First-principles data

crystal & space group & case & theory & remark & result \\
\hline
Ni$_2$Al$_3$ & P-3m1 & F bound to the Ni vacancy, F next to 2 Al, including the vacancy's formation, F taken from HF with release of H2, removed Ni referred to the pure element & r²SCAN+rVV10 on rescaled r²SCAN geometries & not checked against measurements & heat of solution without zero-point correction 1.24 eV; solution energy including r2SCAN zero-point energy 1.18 eV \\
Zr (zirconium) & P6$_3$/mmc & F$_{i}$, most stable site, F next to 6 Zr, F taken from F2 gas & PBEsol on rescaled r²SCAN geometries & not checked against measurements & heat of solution without zero-point correction -3.76 eV; solution energy including r2SCAN zero-point energy -3.74 eV \\
TaB$_2$ (tantalum diboride) & P6/mmm & Au$_{Ta}$ & RPBE on r²SCAN geometries & not checked against measurements & solution energy of Au relative to bulk Au and bulk Ta 4.90 eV \\
Mo3Si & Pm-3n & interstitial Cl, most stable site, Cl taken from HCl with release of H2 & RPBE on rescaled r²SCAN geometries & not checked against measurements & heat of solution without zero-point correction 8.45 eV; solution energy including r2SCAN zero-point energy 8.48 eV \\
extra nickel atom in amorphous SiOₓ where x = 1.75 & - & charge 0, mean over cells' lowest sites & PBEsol on r²SCAN geometries & not checked against measurements; the glass is a bond-switching model & heat of solution relative to bulk Ni 2.05 eV; E$_{sol}$ (ref. free Ni atom) -3.41 eV \\
MoN & Pnma & interstitial Pt & RPBE on r²SCAN geometries & not checked against measurements; the perfect host can distort, which makes this less sure; it pushes an atom of N off its site & heat of solution of Pt from bulk platinum 7.32 eV \\
an extra Rh atom in amorphous TeO2 & - & charge 0, mean over cells' lowest sites & PBEsol on r²SCAN geometries & not checked against measurements; a learned potential made the glass & heat of solution relative to bulk Rh 1.36 eV; E$_{sol}$ (ref. free Rh atom) -5.31 eV \\
Mo$_2$C (dimolybdenum carbide) & Pbcn & Sn$_{C}$ & PBEsol on r²SCAN geometries & not checked against measurements & solution energy of Sn relative to bulk Sn and diamond 7.52 eV \\
La atom inserted into amorphous La$_2$Si$_2$O$_7$ & - & charge +1, Fermi level at mid-gap, mean over cells' lowest sites & r2SCAN & not checked against measurements; a learned potential made the glass & heat of solution relative to bulk La -2.19 eV; E$_{sol}$ (ref. free La atom) -6.11 eV \\
Ta$_2$AlC & P6$_3$/mmc & Pt$_{i}$ & PBEsol on r²SCAN geometries & not checked against measurements & heat of solution of Pt from bulk platinum -0.11 eV \\
Co atom inserted into amorphous TeO$_2$ & - & charge +2, Fermi level at mid-gap, mean over cells' lowest sites & r2SCAN & not checked against measurements; a learned potential made the glass & heat of solution relative to bulk Co -0.42 eV; E$_{sol}$ (ref. free Co atom) -5.05 eV \\
Ta4N5 & I4/m & interstitial Zn & PBEsol on r²SCAN geometries & not checked against measurements & heat of solution of Zn from bulk zinc 2.15 eV \\